Simulation summary

According to MACE-MPA-0 (machine-learned potential), Mn$_{3}$NiSn$_{8}$ [P422, tetragonal] (remark: not the ground state; doubtful: the cell and its end members may not have kept one structure) has a ΔH$_{mix}$ relative to NiSn$_{2}$ (I4/mcm) and MnSn$_{2}$ (I4/mcm) of 16.25 meV atom⁻¹.

According to r2SCAN, a F$_{\mathrm{N}}$ center in Hf$_{3}$Zr$_{6}$N [Cmc2$_{1}$, orthorhombic] (1 in every 4 substituted) has a D(E) averaged from about 0.4 eV below to about 0.4 eV above E$_{F}$ of 0.736 states/eV per atom.

At the HSE06 level, a V$_{\mathrm{Mo}}$ (q = 0) center in Ti$_{2}$WMoTe$_{8}$ [P$\bar{6}$m2, hexagonal] (cell size N$_{atoms}$ = 48) shows a D(E) averaged from about 0.4 eV below to about 0.4 eV above E$_{F}$ of 0.268 states/eV per atom.

According to HSE06, a Lu$_{\mathrm{Nb}}$ center in Nb$_{3}$Ir [Pm$\bar{3}$n, cubic] (2.08% Lu doping) has a D(E) averaged from about 0.4 eV below to about 0.4 eV above E$_{F}$ of 0.423 states/eV per atom.

According to PBEsol, a Ga$_{\mathrm{Si}}$ center (next to 3 Ge, 3 Mo, 2 Si and 1 Ta) in TaMo$_{3}$Ge$_{4}$Si$_{4}$ [Pm, monoclinic] (25% Ga doping) has a D(E) averaged from about 0.4 eV below to about 0.4 eV above E$_{F}$ of 0.397 states/eV per atom.

At the PBEsol0 level, SnGe$_{3}$RuP$_{4}$ [P1, triclinic] (remark: doubtful: it includes the strain energy of another functional's geometry) shows a ΔH$_{mix}$ relative to Ge$_{4}$RuP$_{4}$ (P1) and Sn$_{4}$RuP$_{4}$ (P1) of 33.73 meV atom⁻¹.

At the HSE06 level, a V$_{\mathrm{Ta}}$ (q = 0) center (next to 13 Ta and 1 Ti) in Ti$_{2}$Ta$_{5}$ [I4/mmm, tetragonal] (35-atom supercell, Ta-rich conditions) (remark: doubtful: it includes the strain energy of another functional's geometry) shows a defect formation enthalpy ΔH$_{f}$ of 2.05 eV.

According to r²SCAN+SOC, a V$_{\mathrm{S}}$ (q = 0) center in ZrAsS [C2/m, monoclinic] (cell size N$_{atoms}$ = 30) has a D(E) averaged from about 0.4 eV below to about 0.4 eV above E$_{F}$ of 0.212 states/eV per atom.

At the PBEsol+DMFT level, LaTiSi [P4/nmm, tetragonal] shows a calculated energy gap of 0.00 eV.

At the PET-OMat-S (machine-learned potential) level, a W$_{\mathrm{Mo}}$ center (next to 8 Mo and 4 Ni) in Mo$_{9}$PtNiCu [P4mm, tetragonal] (1 in every 36 substituted) shows a substitutional energy of 0.08 eV.

At the r2SCAN level, Ca2Rh2In7Sn [Pmm2] (middle pair) shows a d$_{min}$(Sn–Sn) of 4.289 Å.

According to PBEsol, a slab model of the (100) surface of CrCo$_{5}$ (thickness ≈ 7 Å, indexed as {110} in the underlying cubic cell, Fe substituted for the outermost Co) (remark: doubtful) has a WF of 4.29 eV.